formula	system	method	remark	result
monoclinic zirconia	H interstitial, charge 0, spin 1/2, about C1 symmetry, nucleus: Zr with 7 O at 2.13 to 2.26 Å and 1 H at 2.36 Å, with the most spin	r2SCAN on HSE06 geometries	hardly checked against measurements for such a metal; this charge is never the stable one; much of the isotropic part may be the PAW potential's error; the isotropic part is numerically unsure by about 3 MHz; the orbital term is left out, and may be large; the isotropic part lacks core polarization; in a test radical the isotropic part was over 25% off the all-electron value	isotropic ⁹¹Zr hyperfine coupling a 47.5 MHz
gaseous Ir(OMe)2⁻	triplet, anion of: dimethoxoiridium	ωB97X-D3(BJ)	-	zero-point energy 2.214 eV
surface reaction CpH(ads) → Cp(ads) + H(ads) on HfN(100) with Hf/N termination	-	RPBE//rev-vdW-DF2	not checked against measurements; the program warned about an electronic state	reaction energy (each species adsorbed separately) -0.65 eV
amorphous Al2O3 with 7.2 OH per nm²	F atom (bonded to Ta; one of 4 alike) of intact adsorbed TaF5, coverage 0.90 per nm²	HSE06 ΔSCF on r2SCAN+rVV10 geometries	not checked against measurements; one small patch, and a learned potential made the glass; the surface is metastable, as it has a lower form; a bond of the surface opens	core-level F 1s binding-energy shift (relative to F bonded to Ta in gaseous TaF5, 1.88 Å from its heavy neighbour) -3.07 eV
polar orthorhombic (Pca21) Hf0.5Zr0.5O2 with Ge on 3.12% of the cation sites and uncompensated vacancies on 1.56% of the O sites	stress-free, one quasi-random Zr16Hf15GeO63 cell, uniform polarization reversal with oxygen crossing the cation planes, through Pbcm	PBEsol	the same calculation in r2SCAN+rVV10 missed its lab check; real films switch at far lower fields	intrinsic coercive field from the path's steepest slope (forward) 15.7 MV/cm; intrinsic coercive field from the path's steepest slope (backward) 16.2 MV/cm
MoCl5 on unpassivated NiSi(010) in Pnma notation (short axis = b)	coverage 0.89 per nm², reacted: split into MoCl4 (on Ni and Si) and Cl (on Si), 1 Mo-Cl bond opened	vdW-DF2	not checked against measurements; the thin slab distorts; the surface is metastable, as it has a lower form; other products may be lower	reactive adsorption energy from the gas (negative if exothermic) -2.96 eV
amorphous SiO2 with one OH group per six Si atoms (Si36O75H6 model)	one N2 molecule, at one cell's bottleneck, centred 2.33 Å from the nearest atom of the undisturbed glass, closest contact N to O 2.66 Å	transition-state theory on r2SCAN+rVV10	not checked against measurements; the glass is a bond-switching model; uncertain by an order of magnitude or more; a real film may be far more permeable	log10 of the permeability in mol/(m s Pa) (that cell's, dilute gas, 25 °C) -20.8; log10 of the permeability in mol/(m s Pa) (that cell's, dilute gas, 200 °C) -18.6; log10 of the permeability in mol/(m s Pa) (that cell's, dilute gas, 400 °C) -17.4
gaseous MoCl2(PMe3)2⁺	cation of: dichlorobis(trimethylphosphine)molybdenum	ωB97M-V//ωB97X-D3(BJ)	a ground state's spin is unsure	ground-state spin multiplicity 4
Zr_Mo with an adjacent Te vacancy in freestanding single-layer 2H-MoTe2	-	r2SCAN+rVV10	a lower bound, as the guest's own compounds aren't counted; not checked against measurements	formation energy when neutral (Mo-rich, with Zr from hcp Zr) 0.87 eV; formation energy when neutral (Te-rich, with Zr from hcp Zr) 0.54 eV
a shorted capacitor of wurtzite AlN (0001) between SrO-ended SrRuO3(001) electrodes	8 cation planes thick, cubic perovskite SrRuO3 strained to fit the film, abrupt single-domain model	LDA on r2SCAN+rVV10 geometries	the same calculation in r2SCAN+rVV10 missed its lab check; an electrode reconstructed; carriers spilled into the film in r2SCAN+rVV10, so barriers and fields reflect a pinned band edge, not the interface; includes any change in the interface's bonding	change in the electron barrier on polarization switching (pointing away from the electrode minus toward it) 4.52 eV
•Ge≡Ge3 defect near the Al2O3/Ge(001) interface	0.6 Å into the Ge from interface 2, the lower (001) face of Ge against Al2O3, total charge +1, reaction: Ge-H + H in a bond of the channel → bare Ge + H2	HSE06	one path at one site in one model; an end point may not be fully relaxed; the path dips below its start; the reactants have a lower arrangement; not checked against measurements	energy of the initial state relative to the neutral dangling bond alone, H2 in the gas and a hole at the valence edge of Ge 0.50 eV
Si46N32C26H28 model of a-SiCN:H at 21 at% H	reaction Si-C + HF → Si-F + H-C of one molecule with one Si-C bond, at one 1.91 Å bond picked for a low product, with the attacked Si bonded to 2 N and 2 C, and the leaving C to 1 H and 3 Si at angles of 84°, 114° and 122° to the bond	PBE0-D3(BJ) on r2SCAN+rVV10 geometries	not checked against measurements; the glass is a bond-switching model; this glass's gap and easiest reactions may be those of defects	energy of the molecule beside the bond before it reacts (relative to the free gas and the empty glass) -0.58 eV